First-principles data

AuIn₄S₃ [Pmmn, #59] by r²SCAN+rVV10 -> mean imaginary part of the interband dielectric function from 800 to 2500 nm 18
NpRb₂Sc₂Te₆ [C2/m, #12] by r²SCAN+rVV10 -> electron DOS effective mass 5.1 m0, CB effective density of states at 300 K 2.9e+20 cm⁻³, energy difference from the first conduction band to the next with the same spin 0.01 eV, mh* 1.0 m0, hole density-of-states effective mass 2.1 m0, valence band effective density of states Nv at 300 K 7.7e+19 cm⁻³
AlSrZn₂ [Cmcm, #63] by r2SCAN -> magnitude of CQ(Zn) 11.5 MHz, highest pure quadrupole resonance frequency of zinc 3.06 MHz, aluminum electric field gradient (Vzz) -0.68 ×10²¹ V/m², Al quadrupolar asymmetry parameter ηQ 0.70, magnitude of CQ(Al) 2.42 MHz, highest pure quadrupole resonance frequency of aluminum 0.674 MHz
In₃La₂Y [P4/mmm, #123] by r2SCAN -> worst-axis ρ0λ 48.9 ×10⁻¹⁶ Ω m²
C₈H₂₀Cl₄CuN₂O₄ [P2₁/c, #14] by r²SCAN+rVV10 -> depth of the other spin channel's band edge below the valence band maximum 0.45 eV, E_CBM(opposite spin) − E_CBM 2.51 eV
CrO₆SbSr₂ [Fm3̄m, #225] by r²SCAN+U -> Weiss temperature θW -38 K
VRuRhAl [F-43m], 99Ru Mössbauer spectrum by r2SCAN -> chemical isomer shift of Ru relative to ruthenium metal -0.24 mm/s, Ru Mössbauer quadrupole coupling constant e²qQ 0.00 mm/s
AlCaIO₆ [P3̄1c, #163] by r2SCAN -> NN I–O separation 1.88 Å, NN Al–O separation 1.91 Å, NN Ca–O separation 2.38 Å